DFT results

Calculations on the reaction Zr(OCH3)* + F* + Si(CH3)3(OCH3)(g) → Zr(OCH3)2* + SiF(CH3)3(g) at a top Zr atom (originally bonded to 6 F) on (1̄11) surface of β-ZrF₄ (1.80 nm² cell) with r²SCAN+rVV10 (remark: not checked against measurements) yield a reaction energy of the ligand's uptake of -0.25 eV. With r²SCAN with semicore states, we obtain for an O atom (bonded to 1 Ga and 2 Zn at 1.85 to 1.92 Å) in gallium zinc oxide (amorphous, 2 Ga per 1 Zn) (defect-free, quenched sample 1) (remark: such values missed their lab check; a learned potential made the glass) a quadrupole coupling C_Q of ¹⁷O of 4.59 MHz. Calculations on CF₄(ads) on Ir(211) with detailed balance with unit sticking on r²SCAN+rVV10//rev-vdW-DF2 (remark: the same calculation in rev-vdW-DF2 missed its lab check on binding energies) yield a log10 of the desorption rate constant in s⁻¹ (200 °C) of 12.1, a log10 of the desorption rate constant in s⁻¹ (300 °C) of 12.4 and a log10 of the desorption rate constant in s⁻¹ (400 °C) of 12.6. Calculations on substitutional Al on the Si site 3.1 Å below the Ni-terminated δ-Ni₂Si(100) surface (axes b < a < c) with r²SCAN+rVV10 on rescaled rev-vdW-DF2 geometries (remark: the same calculation in rev-vdW-DF2 missed its lab check on pure metals; the clean slab may be magnetic) yield a substitution energy (Al taken from solid Al, Si returned to solid Si) of 0.29 eV. Calculations on the gas-phase reaction SiCl4(NH2Me) → SiCl4 + MeNH2 with r²SCAN-D4//PBE0-D3(BJ) (remark: not checked against measurements) yield a bond dissociation enthalpy at 298 K of 22.9 kJ/mol. With LAK on r²SCAN geometries, we obtain for an In atom (bonded to 5 O and 1 H; to 5 O without the defect; 2.04 Å from the defect) at interstitial H (charge -1; as H on metal; nearest metals In at 1.9 Å, In at 2.0 Å, Ga at 2.7 Å, Ga at 2.8 Å and Zn at 3.0 Å) in InGaZnO₄ (amorphous, quench rate = 3 K/ps) (remark: such values missed their lab check, which had only other elements; a learned potential made the glass; usually not the lowest form at this charge) a quadrupole coupling C_Q of ¹¹⁵In of 86 MHz. With rev-vdW-DF2 with HSE06 band edges, we obtain for As on Ge's site in zinc-blende GeSi (F-43m) (with the pure elements as reservoirs) (remark: not checked against measurements) a formation energy with Fermi level in mid gap of 0.35 eV and a most stable charge with Fermi level in mid gap of 1 e. Calculations on TiO₂ in its rutile form ((001) film strained 50% of the way to the lattice of RuO2, space group P42/mnm, the ideal rutile cell's axes a ≤ b) with LDA (remark: the same calculation in r2SCAN+rVV10 missed its lab check; r2SCAN+rVV10 missed a lab check of how strain shifts anatase's soft mode; undoped rutile TiO2 comes out much too soft) yield a soft-mode frequency along a of 147 cm-1, a soft-mode frequency along b of 147 cm-1, a soft-mode frequency along c of 146 cm-1, a soft-mode share of the ionic permittivity along a of 0.95, a soft-mode share of the ionic permittivity along b of 0.95 and a soft-mode share of the ionic permittivity along c of 1.